r2SCAN+rVV10 run on Th2AsN2 in I4/mmm, external pressure of 2 GPa finished: electronic DOS in a window of about ±0.2 eV centered on the Fermi energy = 0.657 states/eV per atom